formula & symmetry & system & theory & surface energy [J/m2] \\
\hline
BaRh$_{2}$Sb & R-3m, no. 166 & (10-10) face, 7.8 Å thin film & r²SCAN & 1.06 \\